First-principles data

compound & space group & system & method & remark & result \\
\hline
monoclinic zirconium oxide & - & Sr_Zr-C_O complex, charge state -2, at the O site coordinated by 4 Zr at 2.15–2.27 Å & r2SCAN meta-GGA & such values missed their lab check, which had only other elements & Zr 3d binding energy shift relative to defect-free bulk in the initial-state approximation (single atom 2.5 Å from the defect centre) -1.26 eV; Zr 3d binding energy shift relative to defect-free bulk in the initial-state approximation (single atom 2.6 Å from the defect centre) -1.15 eV; Zr 3d binding energy shift relative to defect-free bulk in the initial-state approximation (single atom 2.9 Å from the defect centre) -0.51 eV \\
HfZrO₄ (hafnium zirconate) & Pc, #7 & Ti_Hf-Sc_Hf complex, polar orthorhombic, layer-by-layer Hf/Zr ordering on (001), defect charge -1 & r2SCAN meta-GGA & such values missed their lab check, which had only other elements & Zr 3d binding energy shift relative to defect-free bulk in the initial-state approximation (single atom 3.3 Å from the defect centre) -0.27 eV \\